First-principles data

According to DFT-PBEsol, Mg2Sb3As (space group C2) has a formation energy of -0.19 eV/atom. At the DFT (r2SCAN) level, B<sub>2</sub>BaMgS<sub>6</sub>Sr (space group Cm) shows a computed smallest direct gap of 2.111 eV. At the TASK level, BaO<sub>6</sub>Ta<sub>2</sub> (space group C2/m) (remark: doubtful) shows a hole mass (harmonic mean over directions) of 1.314 m_e. At the PET-OMAD-S (machine-learned potential) level, Mg3La2Cu (space group Pmm2) shows a volume of 24.8 Å³/atom. According to HSE06+D3(BJ), F<sub>2</sub>O<sub>3</sub>Te<sub>2</sub> (space group P-1) (+1% biaxial strain in the (001) plane) has a computed smallest direct gap of 4.905 eV, an energy relative to the unstrained cell of 0.636 meV/atom and a mean in-plane stress, positive in tension of 0.682 GPa. At the DFT-PBEsol level, AsFe<sub>5</sub>Si (space group P4/mmm) (-3% biaxial strain in the (001) plane) shows a magnetic moment of 1.29 μB/atom. At the PET-OMat-S (machine-learned potential) level, GaInMnTe<sub>4</sub> (space group I-4) (remark: not the ground state; without LO-TO splitting) shows a highest zone-center phonon of 194 cm-1. At the DFT-PBEsol level, Cu<sub>4</sub>Ni<sub>2</sub>Y (space group I4/mmm) shows a lowest optical phonon at the zone centre (negative if imaginary) of 107.5 cm⁻¹, a resistivity from phonons at 300 K (along c) of 22.12 μΩ cm, an electron-phonon coupling constant λ of 0.191 and an electrons' mean free path at 300 K of 11.50 nm. At the DFT (r2SCAN) level, AgAlTe<sub>2</sub> (space group P-4m2) (remark: without LO-TO splitting) shows a highest zone-center phonon of 341 cm-1. According to DFT-PBEsol, Mg4IrCuGe2 (space group P-6m2) has a lowest optical phonon at the zone centre (negative if imaginary) of 76.68 cm⁻¹. At the WC level, BFe (space group P-6m2) (+2.25% biaxial strain in the (11-20) plane) shows a computed band gap of 0.00 eV. Experiment gives unstrained BFe (Pnma) a band gap of 0 eV (a metal, no gap). At the DFT-PBEsol level, Au<sub>5</sub>Ta (space group P4/mmm) shows a formation energy of -0.07 eV/atom. At the r²SCAN+D3(BJ) level, TeZr (space group P4/nmm) (+1.2% biaxial strain in the (001) plane) (remark: without LO-TO splitting) shows a highest zone-center phonon of 199 cm-1. At the SOGGA level, CdCu<sub>2</sub>S<sub>2</sub>Se<sub>2</sub>Sn (space group C2) shows a volume of 22.1 Å³/atom. At the r²SCAN+D3(BJ) level, 2H-Se<sub>2</sub>W (space group P6<sub>3</sub>/mmc) (+1.2% shear strain between [11-20] and [1-100]) shows a computed band gap of 1.11 eV. Experiment gives unstrained Se2W (2H, P63/mmc) a band gap of 1.2 eV (bulk, indirect). At the DFT-PBEsol level, HfZrRh2P2 (space group R3m) shows an elastic Debye temperature of 345.1 K. At the DFT-PBEsol level, IrTa<sub>2</sub>Ti (space group P4<sub>2</sub>/mmc) shows an elastic constant C33 of 427.6 GPa, an elastic constant C44 of 87.14 GPa, a Poisson's ratio (Hill average) of 0.298, a longitudinal speed of sound in a polycrystal of 4.996 km/s, a transverse speed of sound in a polycrystal of 2.679 km/s and an elastic Debye temperature of 351.7 K. According to HISS+SOC, AlAsGa<sub>6</sub>Sb<sub>6</sub> (space group Imm2) (+1% uniaxial strain along [100]) has a volume of 27.6 Å³/atom. At the PET-OMat-S (machine-learned potential) level, Au<sub>2</sub>InPd (space group I4/mmm) shows a formation energy of -0.27 eV/atom. At the vdW-DF3-opt2 level, PdW<sub>4</sub> (space group Fmmm) shows a density of states within about 0.2 eV of the Fermi level of 0.574 states/eV per atom. According to DFT-PBEsol, MgRh<sub>4</sub>Y (space group F-43m) has a resistivity at 300 K of 32.7 μΩ cm. At the DFT (LDA) level, Br4KRb2Tl (space group #10) shows a formation energy of -1.74 eV/atom. At the DFT (r2SCAN) level, Na2Al2Po3Te (space group Fmm2) shows a mean distance from Te to its 2 nearest neighbours of 2.655 Å. According to DFT-PBEsol, F<sub>6</sub>K<sub>3</sub>Zn (space group P-1) (-3% biaxial strain in the (001) plane) has an energy relative to the unstrained cell of 3.029 meV/atom and a mean in-plane stress, positive in tension of -1.036 GPa. According to hybrid DFT (HSE06), LiNaSSeZn (space group Cm) has a bulk modulus of 38 GPa. According to DFT (r2SCAN), CsNaSe (space group P4<sub>2</sub>/mmc) (remark: without LO-TO splitting) has a highest zone-center phonon of 140 cm-1. According to SevenNet-0 (machine-learned potential), Co<sub>10</sub>NbTi (space group C2/m) has a shear modulus (Hill average) of 62.79 GPa, a Young's modulus (Hill average) of 168.7 GPa, a highest zone-centre vibration of the computed cell of 267.0 cm⁻¹, an energy of mixing from TiCo5 and NbCo5 in the Cmmm structure of -0.040 meV/atom, a Poisson's ratio (Hill average) of 0.343 and a longitudinal speed of sound in a polycrystal of 5.473 km/s. According to hybrid DFT (HSE06), Pt3C (space group R-3c) has a density of states within about 0.4 eV of the Fermi level of 0.351 states/eV per atom and a highest zone-centre vibration of the computed cell of 534.0 cm⁻¹. According to r²SCAN0, AgAlO<sub>8</sub>Se<sub>2</sub> (space group C2/m) has a computed band gap of 4.90 eV. According to DFT (r2SCAN), NbRu2In (space group I4/mmm) has a volume of 15.9 Å³/atom. According to DFT-PBEsol, Ce<sub>2</sub>Rh (space group R-3m) (remark: without LO-TO splitting) has a highest zone-center phonon of 143 cm-1. According to hybrid DFT (HSE06), anti-CdI2-type OTi<sub>2</sub> (space group P-3m1) (+3% shear strain between [11-20] and [1-100]) (remark: without LO-TO splitting) has a highest zone-center phonon of 510 cm-1.